Relaxed structures from a DFT study of the aqueous cleavage of the Ga-As bond of Ga(OH)2(H2O)-AsH2 (a cluster model of GaAs) by HF; no further explicit waters

They can include metastable forms and fragments. Learned potentials proposed many of the starting structures.

The reactants' complex (1 As, 1 F, 1 Ga, 7 H and 3 O atoms, singlet), relaxed in B3LYP-D4 in a continuum of water:
13
pbc="F F F"
O -1.544 1.704 0.447
Ga -0.546 0.16 0.364
O 0.145 0.225 -1.523
O 1.192 0.875 1.028
As -1.117 -2.019 1.229
F 2.398 1.082 -1.074
H -2.488 1.51 0.548
H 0.145 -0.643 -1.962
H 1.635 0.299 1.673
H 1.836 0.996 0.21
H -0.354 -2.717 0.106
H -2.43 -2.034 0.45
H 1.128 0.562 -1.496

The products' complex (1 As, 1 F, 1 Ga, 7 H and 3 O atoms, singlet), relaxed in B3LYP-D4 in a continuum of water:
13
pbc="F F F"
O -1.284 -1.518 0.284
Ga 0.527 -1.531 0.077
O 1.048 -0.022 -1.118
O 1.13 -3.067 -0.692
As -0.812 2.268 0.379
F 1.456 -0.988 1.544
H -1.601 -0.63 0.513
H 0.854 -0.154 -2.064
H 2.093 -3.151 -0.624
H 0.586 0.815 -0.847
H -0.421 2.777 1.757
H -2.111 1.632 0.85
H -1.464 3.57 -0.058

An intermediate (1 As, 1 F, 1 Ga, 7 H and 3 O atoms, singlet), relaxed in B3LYP-D4 in a continuum of water:
13
pbc="F F F"
O 0.687 2.24 -1.158
Ga 0.041 -0.631 0.738
O 1.434 -0.227 -0.682
O -0.816 1.03 0.724
As -0.939 -2.806 0.339
F 1.183 -0.479 2.175
H 1.258 2.926 -0.779
H 1.403 -0.812 -1.458
H 0.032 2.013 -0.445
H -1.757 0.94 0.506
H -2.031 -2.208 -0.546
H -1.8 -2.705 1.596
H 1.304 0.719 -1.011

An intermediate (1 As, 1 F, 1 Ga, 7 H and 3 O atoms, singlet), relaxed in B3LYP-D4 in a continuum of water:
13
pbc="F F F"
O 0.299 -1.966 1.976
Ga -0.117 0.044 -1.244
O 1.362 0.623 -2.171
O 0.044 -1.725 -0.734
As -0.596 1.346 0.813
F -1.635 0.239 -2.259
H 0.541 -1.078 2.279
H 1.264 1.543 -2.46
H 0.228 -1.878 0.992
H 0.754 -2.175 -1.216
H -0.834 2.81 0.604
H 0.493 1.316 1.841
H -1.804 0.903 1.577
